| formula | theory | remark | reaction energy (each species adsorbed separately) [eV] |
|---|---|---|---|
| SiH$_{3}$CH$_{3}$* → CH$_{3}$* + SiH$_{3}$* on the Si-terminated HfSi(210) surface (b < c < a) | r2SCAN+rVV10//rev-vdW-DF2 | not checked against measurements | 0.51 |